Calculated properties

Formula  Symmetry  System  Method  Remark  Result
copper (Cu)  Fm-3m  Au solute atom at the (111) surface, with respect to substitutional Au on a mid-terrace top-layer Cu site, unreconstructed stepped (332) surface with 11.7 Å wide terraces separated by close-packed, {111}-microfaceted B steps, one Au every 7.6 Å along the step direction  r2SCAN+rVV10 on rescaled PBEsol geometries  not checked against measurements  relative energy of the solute on a step-edge Cu lattice site -0.06 eV; E_site (solute replacing top-layer Cu at the step foot) 0.28 eV; E_site (solute adatom attached to the step, μ_Cu = E_bulk per atom) 0.27 eV; E_site (solute adatom on the terrace, μ_Cu = E_bulk per atom) 0.87 eV
indium monoantimonide (InSb)  F-43m  interstitial lithium at an intrinsic stacking fault on the (111) plane, +1 charge state, referenced to its preferred bulk site on the energetically favored side of the polar fault  r2SCAN (VASP)  not checked against measurements; uncertain by about 0.005 eV from the potential step across the fault  site energy at 9.0 Å from the fault center toward the cation face, next to 4 In and 6 Sb 0.159 eV
Au  Fm-3m  Ga on Au's site at the coherent twin boundary on (111), relative to its site in the bulk  r2SCAN (VASP)  not checked against measurements  E_site at d = 0.0 Å from the fault center (hexagonal layer) -0.023 eV; site energy at 2.4 Å from the fault center (cubic stacking) -0.013 eV; site energy at 4.8 Å from the fault center (cubic stacking) -0.003 eV
metallic silver (Ag)  Fm-3m  Bi replacing Ag at the coherent twin interface with (111) twin plane, relative to the bulk site  RPBE on rescaled r2SCAN geometries (VASP)  not checked against measurements  E_site at d = 0.0 Å from the fault center (hexagonal layer) -0.018 eV; site energy at 2.4 Å from the fault center (cubic stacking) -0.009 eV